ωB97M-V//r2SCAN+rVV10 run on α-cristobalite SiO2(101) with 4.9 Q3 silanols (single Si-OH) per nm², reaction Hf-O-H* + AlMe3 → Hf-O-AlMe2* + CH4 (next cycle's ligand exchange; following O-H* + HfCl4 → O-HfCl3* + HCl and then O-HfCl3* + H2O → O-HfCl2(OH)* + HCl and then O-HfCl2(OH)* + H2O → O-HfCl(OH)2* + HCl and then O-HfCl(OH)2* + H2O → O-Hf(OH)3* + HCl; the grafted Hf is bonded to one O and one OH of the surface), 1.63 nm² cell (remark: not checked against measurements) finished: precursor-state adsorption energy before reaction (negative = bound) = -1.57 eV, reaction energy with both reactants and products at infinite separation = -2.18 eV, ΔE_rxn from the separated reactants to the separated products, at the most favourable site found = -2.46 eV, E(adsorbed products) − E(separated reactants), before desorption = -2.31 eV, desorption energy E_des (gaseous product) = 0.13 eV
r2SCAN+rVV10 run on HfO2:Mg (Pca2₁, 3.12% cation-site substitution, 1.56% of O sites vacant for charge balance), (001) film at -1% biaxial strain, one quasi-random Hf31MgO63 cell (remark: not checked against measurements) finished: unit-cell edge length a = 5.171 Å, b-axis lattice constant = 4.965 Å, unit-cell dimension along the c axis = 5.087 Å
ωB97M-V//r2SCAN+rVV10 with a CCSD(T) cluster correction run on Si(001)-(2×1)-H surface, reaction Si2H6(g) + H* → SiH3* + SiH4(g) (exchange with a surface group; the molecule's Si atom gives one of its own H atoms to the leaving group, and takes the surface's) at a surface Ge atom next to Si, 2.36 nm² cell (remark: not checked against measurements) finished: precursor-state adsorption energy before reaction (negative = bound) = -0.49 eV, reaction energy with both reactants and products at infinite separation = -0.48 eV, E(adsorbed products) − E(separated reactants), before desorption = -0.69 eV, desorption energy E_des (gaseous product) = 0.21 eV
r2SCAN+rVV10 run on amorphous Si2N2O, reaction Si-N + NH3 → Si-NH2 + H-N of one molecule with one Si-N bond, at one 1.75 Å bond picked as typical, with the attacked Si bonded to 4 N, and the leaving N to 3 Si at angles of 90° and 151° to the bond (remark: barely checked against measurements; a learned potential made the glass; other bonds change too; probably about 0.2 eV too low, to judge by coupled cluster on molecules; the highest of 2 saddles; leaves out any barrier to the bond's final parting) finished: energy of the transition state with respect to the separated reactants (free molecule and glass) = 2.97 eV
HSE06 ΔSCF on r2SCAN geometries run on a-Ga-Zn-O (cation ratio Ga:Zn = 1:5), nearest metal to an H on metal at an O vacancy holding one H (charge +1) (remark: not checked against measurements; a learned potential made the glass; some sites include a lasting rearrangement of the glass) finished: Zn 2p XPS BE shift variability between sites where the probed atom is Zn (1 SD, n = 4) = 0.34 eV
PBE0-D3(BJ)//ωB97X-D3(BJ) run on the gas-phase dissociative ionization e⁻ + HfCpMe2 → HfMe2⁺ + Cp + 2 e⁻ (remark: not checked against measurements) finished: 0 K thermochemical limit for the reaction = 10.70 eV
ωB97M-V//PBE0-D3(BJ) run on the gas-phase reaction WO2F → WOF + O (remark: not checked against measurements) finished: ΔH_298K of reaction = 671.3 kJ/mol
rev-vdW-DF2 run on clean α-Al2O3(0001) surface, ordered monolayer of the alcohol C10H5F17O (R-OH → RO* + H*, R = 1H,1H,2H,2H-perfluorodecyl, H* on a surface anion) (remark: not checked against measurements; a small difference, which magnifies errors) finished: reaction energy per additional molecule as coverage goes from 2.56 to 3.41 nm⁻² (negative if favourable) = -2.0 eV